Calculated properties

According to BEEF-vdW on rescaled rev-vdW-DF2 geometries, N in place of one Al atom in the top plane of the Al-terminated Al3Ti(110) surface (N relaxes off the site) (remark: the same calculation in rev-vdW-DF2 missed its lab check on pure metals) has a ΔE for host + NH3(g) → host with N in place of one Al + 3/2 H2(g) + Al(s) of 1.33 eV and a solute segregation energy (zero at the corresponding site 5.4 Å deep, negative where this site is more stable) of -0.40 eV.
According to RPBE ΔSCF on r2SCAN+rVV10 geometries, a surface Ru atom (bonded to 6 Al and 4 Ru, and to Cl of the adsorbate; level with the adsorbate-free surface's top heavy atom; one of 3 alike) beside reacted WCl5 (split into Cl3W (on Al and Ru) and 2 × Cl (on Al and Ru)) on bare RuAl(110) surface (coverage 1.00 × 10¹⁴ cm⁻²) (remark: its lab check passed, but had no case like this; other products may be lower) has a Ru 3d5/2 binding energy shift relative to the substrate peak of -0.03 eV.